Q: What does hybrid DFT (HSE06) give for the (110) surface plane of intermetallic Ba3Mg2 [P4/mmm] (d_slab = 9.1 Å)?
A: The theoretical band gap is 0.00 eV.